Q: What does r2SCAN give for Gd5Y3O12 (space group I212121, #24)?
A: The net moment is 0.35 μB per atom.

Task: estimate the r²SCAN+U result for Li2FeBr4 (space group Cmmm).
Answer: net moment 0.00 μB per atom

Task: estimate the r²SCAN+U result for MnIn2F6 (space group P-1, #2).
Answer: net moment 0.00 μB per atom

Task: estimate the r²SCAN+U result for VWO4 (space group I41md, #109).
Answer: net moment 0.50 μB per atom

Task: estimate the r²SCAN+U result for BaCo4InO7 (space group P1, #1).
Answer: net moment 0.00 μB per atom

Q: What does r²SCAN+U give for YCrTeO6 (space group P-31c)?
A: The net moment is 0.00 μB per atom.

Q: What does r²SCAN+U give for Sr2MnMoO6 (space group I4/m, #87)?
A: The net moment is 0.00 μB per atom.

Q: What does r2SCAN give for Si64Se (space group P-43m, #215)?
A: The net moment is 0.00 μB per atom.

Task: estimate the r²SCAN+U result for LiMnVF6 (space group P42nm).
Answer: net moment 0.00 μB per atom

Task: estimate the r²SCAN+U result for CuCo2(PO4)2 (space group P-1, #2).
Answer: net moment 0.00 μB per atom

Q: What does r2SCAN give for dehydrated dioptase (CuSiO3)?
A: The net moment is 0.00 μB per atom.

Task: estimate the r2SCAN result for EuMgH4 (space group Cmc21, #36).
Answer: net moment 1.17 μB per atom

Q: What does r²SCAN+U+rVV10 give for MnGa2Cl8 (space group Pc, #7)?
A: The net moment is 0.45 μB per atom.

Task: estimate the r²SCAN+U result for BaYb2NiO5 (space group Immm, #71).
Answer: net moment 0.00 μB per atom

Q: What does r²SCAN+rVV10 give for CeBiOS2 (space group P4/nmm, #129)?
A: The net moment is 0.16 μB per atom.

Q: What does r2SCAN give for KGd(CO3)2 (space group C2/c, #15)?
A: The net moment is 0.00 μB per atom.